First-principles data

La$_{2}$AsS (P4/mmm) | r²SCAN | crystallographic density D$_{x}$: 5.771 g/cm^3 | ⟨d$_{NN}$⟩: 3.019 Å | unit-cell parameter a: 4.282 Å | c-axis lattice parameter: 6.038 Å | average nearest-neighbor distance at the 6-coordinate S site: 3.025 Å
CsNO$_{2}$ (Imm2) | rVV10 | theoretical direct band gap: 2.461 eV
MgScIrGe (F$\bar{4}$3m) | MACE-MPA-0 (machine-learned potential) | E$_{f}$: -0.5 eV/atom
TiZrNi$_{2}$ (Amm2) | GGA-PBEsol | N(E) within ~0.2 eV of E$_{F}$: 0.738 states/eV per atom | mean magnitude of the group velocity on the Fermi surface: 2.480 10⁵ m/s | direction-averaged Drude plasma frequency: 3.289 eV | product of resistivity and electron mean free path, averaged over directions: 15.38 10⁻¹⁶ Ω m²
Ga$_{5}$Al$_{2}$PAs$_{6}$ (R3m) | HISS+SOC | theoretical direct band gap: 2.121 eV | hole effective mass m$_{h}$* harmonically averaged over directions: 0.193 mₑ
TaSi (Pnma), -0.5% uniaxial deformation along [001] | OFR2 | mean atomic volume: 15 Å³ per atom
NaLiO$_{2}$ (P$\bar{6}$m2) | OFR2 | mean atomic volume: 11 Å³ per atom
D019 Fe$_{3}$Sn, +1.8% [11$\bar{2}$0]/[0001] shear strain | PBEsol+DMFT | largest long-lived d-shell local moment in the paramagnetic state: 1.904 Bohr magnetons | largest unscreened (instantaneous) d-shell local moment: 2.389 Bohr magnetons
Sr2AuP (Fm-3m) | HSE06 | theoretical band gap: 1.0 eV
In5N4As (I-4m2) | GGA-PBEsol | bulk elastic modulus: 111 GPa
Al$_{4}$AsS$_{3}$ (I4/mmm), +3.6% [001] uniaxial strain, lateral dimensions fixed | GGA-PBEsol | softest optical mode frequency at q = 0 (negative if unstable): -72.59 1/cm
InGa$_{2}$Al$_{2}$P$_{5}$ (R3m) | GGA-PBEsol | mean atomic volume: 21 Å³ per atom